DFT results

Q: What does rev-vdW-DF2 give for GaSbTe in Pmc21?
A: The E_form is -0.20 eV per atom.

Q: What does HSE06 hybrid DFT give for LaO(OH) in Pca21?
A: The E_form is -2.66 eV per atom.